crystal, symmetry, system, method, remark, result
CaZnTeO5, C2/c, "neutral Zn on the Te site, 32-atom host supercell", TASK, -, net magnetic moment of the simulation cell (spin only) 4 Bohr magnetons; largest atomic spin magnetic moment 0.744 Bohr magnetons
MgPb3Se2Te2, R3m, "Sb substituting for Se (next to 3 Mg and 3 Pb), 1 in 8", r2SCAN+rVV10, "doubtful: the moment doesn't fit the electron count, so bands are partly filled on this k-mesh", net magnetic moment of the simulation cell (spin only) 0.850 Bohr magnetons; largest atomic spin magnetic moment 0.210 Bohr magnetons
FeSi-type RuGe, -, "S replacing Ge, 1 of 16 replaced", EV93, "doubtful: a missing or small moment may come from starting with too little spin, or none", net magnetic moment of the simulation cell (spin only) 0.028 Bohr magnetons; largest atomic spin magnetic moment 0.007 Bohr magnetons
BaNb2O6 (barium metaniobate), Pbam, "Re replacing Nb, 1 of 8 replaced", r²SCAN, -, net magnetic moment of the simulation cell (spin only) 2 Bohr magnetons